At the PBEsol level, Ta5Ni (C2/m) shows a bulk modulus K of 211 GPa.
According to rVV10, Hf2SnSSe5 (P3m1) has a bulk modulus K of 35 GPa.
At the PBEsol level, calcium metaniobate (C2/m) shows a bulk modulus K of 100 GPa.
At the PBEsol level, intermetallic HfSc3Ta4Ga4 (I4mm) shows a bulk modulus K of 121 GPa.
According to PET-OMat-S (machine-learned potential), Ta2VFe3 (R-3m) has a bulk modulus K of 183 GPa.
At the PET-OMat-S (machine-learned potential) level, ZrTa2W (P4/mmm) shows a bulk modulus K of 152 GPa.
At the PET-OMat-S (machine-learned potential) level, GeTi2SiSb2 (P-4m2) shows a bulk modulus K of 105 GPa.
According to Stillinger-Weber (force field), cadmium mercury zinc sulfide (CdHg2Zn3S6) (P3m1) has a bulk modulus K of 83 GPa.
According to PET-MAD-S 1.6 (machine-learned potential), ZnGa6SiN8 (P-42m) has a bulk modulus K of 190 GPa.
According to PBEsol, intermetallic W3Mo3Al2 (P-4m2) has a bulk modulus K of 247 GPa.
At the HSE06 level, intermetallic ScPt2Ni (P4/mmm) shows a bulk modulus K of 184 GPa.
At the PET-OMAD-S (machine-learned potential) level, intermetallic CaIrRuSn2 (I-4m2) shows a bulk modulus K of 98 GPa.
At the MACE-MPA-0 (machine-learned potential) level, calcium copper gallium germanide (CaCuGa2Ge) (I4mm) shows a bulk modulus K of 59 GPa.
At the rVV10 level, strontium indium iodide (SrIn2I4) (C2/m) shows a bulk modulus K of 13 GPa.
According to MACE-MPA-0 (machine-learned potential), rubidium scandium tin bromide (RbScSnBr6) (P312) has a bulk modulus K of 9 GPa.
At the PET-OMat-S (machine-learned potential) level, intermetallic MgZrCu (P4/nmm) shows a bulk modulus K of 66 GPa.
According to PET-MAD-S 1.6 (machine-learned potential), SrZrF6 (P312) has a bulk modulus K of 24 GPa.
At the PET-OMat-S (machine-learned potential) level, intermetallic MoPt3Al2 (P4/mmm) shows a bulk modulus K of 206 GPa.
According to PBEsol, intermetallic Cd5AuAg2 (Immm) has a bulk modulus K of 93 GPa.
According to PBEsol, intermetallic Ta2V5 (I4/mmm) has a bulk modulus K of 198 GPa.
At the SG4 level, intermetallic LiLuPdSn (F-43m) shows a bulk modulus K of 97 GPa.
According to HSE06, In2SiO (R-3m) has a bulk modulus K of 80 GPa.
At the MACE-MPA-0 (machine-learned potential) level, intermetallic CaLaPdZn (F-43m) shows a bulk modulus K of 47 GPa.
At the PBEsol level, V2W (P-3m1) shows a bulk modulus K of 238 GPa.